First-principles data

WC run on Mg₂YSi₂ (No. 123), (001)-plane biaxial strain: +1.6% finished: density of states within about 0.2 eV of the Fermi level = 0.345 states/eV per atom, energy relative to the unstrained cell = 4.627 meV/atom, mean in-plane stress, positive in tension = 2.433 GPa
r2SCAN meta-GGA run on Mg₂HfIn (No. 123) finished: density of states within about 0.2 eV of the Fermi level = 0.401 states/eV per atom, mean Fermi velocity = 5.575 10⁵ m/s, Drude plasma energy (mean over directions) = 4.331 eV, Drude plasma energy (in the basal plane) = 4.359 eV, Drude plasma energy (along c) = 4.275 eV, resistivity times mean free path, ρλ (mean over directions) = 17.73 10⁻¹⁶ Ω m²
rVV10 run on CdSn₃O₄ (No. 38), (001)-plane biaxial strain: +1% finished: density of states within about 0.2 eV of the Fermi level = 0.038 states/eV per atom, energy relative to the unstrained cell = 1.312 meV/atom, mean in-plane stress, positive in tension = 1.135 GPa
HSE06 hybrid DFT run on HfVTi₂N₄ (No. 139) (remark: not the ground state; doubtful) finished: density of states within about 0.2 eV of the Fermi level = 0.415 states/eV per atom
AM05 run on WMoRu5Ir (Amm2) finished: density of states within about 0.2 eV of the Fermi level = 0.865 states/eV per atom
optB88-vdW run on Mo₄C₃Si (No. 25) finished: density of states within about 0.2 eV of the Fermi level = 0.361 states/eV per atom
DFT (PBEsol) run on W₂IrRu (No. 65) finished: density of states within about 0.2 eV of the Fermi level = 0.755 states/eV per atom, shear modulus (Hill average) = 174.1 GPa, Young's modulus (Hill average) = 447.5 GPa, Drude plasma energy (mean over directions) = 7.889 eV, resistivity times mean free path, ρλ (mean over directions) = 5.710 10⁻¹⁶ Ω m², Poisson's ratio (Hill average) = 0.285
optB88-vdW run on CrPt5 (P-62m) (remark: not the ground state) finished: density of states within about 0.2 eV of the Fermi level = 1.524 states/eV per atom, spin polarisation near the Fermi level = 54.10 %, largest spin moment on one atom = 2.705 μB
WC run on Hf₂NbCN₂ (No. 44) finished: density of states within about 0.2 eV of the Fermi level = 0.316 states/eV per atom
r2SCAN+D3(BJ) run on HfPt2Se3Te3 (P3m1) finished: density of states within about 0.2 eV of the Fermi level = 0.207 states/eV per atom
DFT (PBEsol) run on TaZnGaMg (I-4m2), on the lattice of TaZnGaAl finished: density of states within about 0.2 eV of the Fermi level = 0.725 states/eV per atom, mean Fermi velocity = 3.588 10⁵ m/s, Drude plasma energy (mean over directions) = 4.434 eV, Drude plasma energy (in the basal plane) = 4.087 eV, Drude plasma energy (along c) = 5.058 eV, resistivity times mean free path, ρλ (mean over directions) = 11.04 10⁻¹⁶ Ω m²
PBEsol+D3(BJ) run on AuCu₅Ga₂ (No. 139) finished: density of states within about 0.2 eV of the Fermi level = 0.294 states/eV per atom
DFT-LDA run on Mg₂AuAl₃ (No. 166) finished: density of states within about 0.2 eV of the Fermi level = 0.404 states/eV per atom
HSE06+D3(BJ) run on NbZnI4 (C2/m) finished: density of states within about 0.2 eV of the Fermi level = 0.484 states/eV per atom
r2SCAN+SOC run on ordered Mg₀.₅Zn₀.₅RhGa (No. 164) finished: density of states within about 0.2 eV of the Fermi level = 0.373 states/eV per atom
PBEsol+SOC run on InZr₂Ti (No. 123) finished: density of states within about 0.2 eV of the Fermi level = 0.973 states/eV per atom, mean Fermi velocity = 2.816 10⁵ m/s